Calculated properties

Within r2SCAN meta-GGA, Ir4ScTi2V2Y in #21 ((001) biaxial strain, ε = -1.5%) is found to have a distance from V to its farthest first-shell neighbor of 2.468 Å and an out-of-plane strain normal to (001) of 1.685 %.

Within DFT (PBEsol), VTe (vanadium telluride) in #63 (+1.2% uniaxial strain parallel to [100]) is found to have a distance from V to its farthest first-shell neighbor of 2.787 Å and an average lateral strain of -0.463 %.

C5HfTa2TiV in #6 ((001) biaxial strain, ε = +1.6%) was studied in r2SCAN meta-GGA, where its distance from V to its farthest first-shell neighbor equals 2.342 Å and its out-of-plane strain normal to (001) equals -0.961 %.

TaNb2VN4 (tantalum niobium vanadium nitride) in #25 ((001) biaxial strain, ε = +3%) was studied in r2SCAN meta-GGA, where its distance from V to its farthest first-shell neighbor equals 2.209 Å and its out-of-plane strain normal to (001) equals -1.508 %.

S3SeVZr in #6 (+1.5% uniaxial strain parallel to [010]) was studied in rVV10, where its distance from V to its farthest first-shell neighbor equals 2.526 Å and its average lateral strain equals -0.388 %.

V6MnCo in Cmmm (at 2.5 GPa) was studied in r2SCAN meta-GGA, where its distance from V to its farthest first-shell neighbor equals 2.951 Å and its volumetric strain equals -1.091 %.

Within r2SCAN meta-GGA, NbV2Si (niobium vanadium silicide) in #40 ((100) biaxial strain, ε = -0.5%) is found to have a distance from V to its farthest first-shell neighbor of 3.006 Å and an out-of-plane strain normal to (100) of 0.296 %.

Within r2SCAN meta-GGA, Ge5SiV2W in #1 (-2.4% uniaxial strain parallel to [010]) is found to have a distance from V to its farthest first-shell neighbor of 2.812 Å and an average lateral strain of 0.453 %.

TiVGe2 (titanium vanadium germanide) in #25 ((100) biaxial strain, ε = -1.5%) was studied in r2SCAN meta-GGA, where its distance from V to its farthest first-shell neighbor equals 2.996 Å and its out-of-plane strain normal to (100) equals 2.521 %.

Within DFT (PBEsol), Ta5VCo10 intermetallic in #71 ((001) biaxial strain, ε = +1.5%) is found to have a distance from V to its farthest first-shell neighbor of 2.533 Å and an out-of-plane strain normal to (001) of -1.607 %.

CrV2CN2 in Fmmm (+0.5% biaxial strain in the (001) plane) was studied in DFT (PBEsol), where its distance from V to its farthest first-shell neighbor equals 2.186 Å and its out-of-plane strain normal to (001) equals -0.269 %.

V11Co intermetallic in #71 (+1.2% uniaxial strain parallel to [001]) was studied in r2SCAN meta-GGA, where its distance from V to its farthest first-shell neighbor equals 2.584 Å and its average lateral strain equals -0.514 %.

VSe (vanadium selenide) in #63 was studied in DFT (PBEsol), where its distance from V to its farthest first-shell neighbor equals 2.572 Å.

VWGe4 (vanadium tungsten germanide) in #12 ((100) biaxial strain, ε = -0.8%) was studied in r2SCAN meta-GGA, where its distance from V to its farthest first-shell neighbor equals 2.783 Å and its out-of-plane strain normal to (100) equals 0.392 %.

Ti2VSi3 (titanium vanadium silicide) in #38 ((010) biaxial strain, ε = -0.5%) was studied in r2SCAN meta-GGA, where its distance from V to its farthest first-shell neighbor equals 2.831 Å and its out-of-plane strain normal to (010) equals 0.457 %.

Within DFT (PBEsol), VPd3 in Fmmm (-1% biaxial strain in the (001) plane) is found to have a distance from V to its farthest first-shell neighbor of 2.717 Å and an out-of-plane strain normal to (001) of 1.217 %.